Simulation summary

HLE16 run on KTe (dipotassium ditelluride) in P63/mmc finished: theoretical width of the largest electronic gap close to E_F = 1.298 eV, theoretical energy gap between occupied and unoccupied states = 1.298 eV